DFT results

| formula | case | theory | remark | result |
|---|---|---|---|---|
| clean Ru(0001) | reaction [C4H9S]* + MoO2Cl2 → Cl* + [C4H9S]MoO2Cl* at a full inhibitor layer of butanethiol (bound by BuSH → C4H9S* + ½ H2; 5.7 per nm²), less one molecule per cell,, in-plane cell area 1.57 nm² | optB88-vdW//r²SCAN+rVV10 | not checked against measurements; from a constrained structure, not a true saddle; the top may be a constrained point on the way into the layer | transition-state energy (relative to the separated reactants) -0.08 eV |
| bare W(110) | reaction [C2H3O2]* + Hf(OiPr)4 → OiPr* + [C2H3O2]Hf(OiPr)3* (Hf(OiPr)4 = tetraisopropoxohafnium) at a full inhibitor layer of acetic acid (bound by AcOH → C2H3O2* + ½ H2; 7.4 per nm²), 1.48 nm² cell | optB88-vdW//r²SCAN+rVV10 | not checked against measurements; from a constrained structure, not a true saddle | transition-state energy (relative to the separated reactants) 6.05 eV; activation barrier (from the adsorbed state) 7.21 eV |
| amorphous SiO2 with 4.1 OH per nm² | reaction [C4H9O3P]H* + Ru(EtCp)(dmpd) → [C4H9O3P]Ru(EtCp)* + Hdmpd (Ru(EtCp)(dmpd) = (2,4-dimethylpentadienyl)(ethylcyclopentadienyl)ruthenium) at a full inhibitor layer of butylphosphonic acid (bound by BuPO3H2 + OH* → PC4H10O3* + H2O; 3.4 per nm²), 1.45 nm² cell | r²SCAN+rVV10 | not checked against measurements; a higher saddle may lie on the way; an unconfirmed saddle; one patch of a glass that a learned potential made; the slab has a lower form | transition-state energy (relative to the separated reactants) 0.78 eV; activation barrier (from the adsorbed state) 1.67 eV |
| amorphous Si3N4 with 4.3×10¹⁴ cm⁻² NH2 and 4.3×10¹⁴ cm⁻² NH | reaction N-H* + MoCl5 → N-MoCl4* + HCl at a full inhibitor layer of butylamine (bound by BuNH2 → C4H11N*; 1.7 per nm²), less one molecule per cell,, in-plane cell area 1.16 nm² | optB88-vdW//r²SCAN+rVV10 | not checked against measurements; an unconfirmed saddle; its edge-sharing tetrahedra may be unusually reactive; one patch of a glass that a learned potential made; the slab has a lower form | transition-state energy (relative to the separated reactants) -1.59 eV; activation barrier (from the adsorbed state) 0.40 eV; shift of the transition-state energy by the inhibitor (inhibited less uninhibited surface, each at its best site) -0.57 eV |